the N impurity in the Σ = 7 (0001) twist grain boundary of hcp ruthenium (interstitial solute, 0.75×10¹⁴ atoms/cm²) was studied in r2SCAN (remark: the solute changed the boundary's structure), where its shortest N-Ru distance equals 2.04 Å, its Bader charge of the N solute equals -1.10 e and its expansion normal to the boundary, relative to the clean one equals 0.05 Å.